With vdW-DF-C09, we obtain for the (100) Cs₂FI surface (P4/mbm, #127) (8.7 Å film) a valence band maximum below the vacuum level of 3.09 eV.

Calculations on a Nb atom occupying a Ti lattice site (Nb(Ti)) (site 1 of 3) in barium strontium titanium oxide Ba₂SrTi₃O₉ (P4mm, #99) (1 in 6) with PBEsol yield a unit cell dimension a of 3.965 Å, a lattice constant c of 11.91 Å, an average bond length at the dopant site (6 nearest neighbors) of 1.987 Å and a volume change per atom of 0.893 %.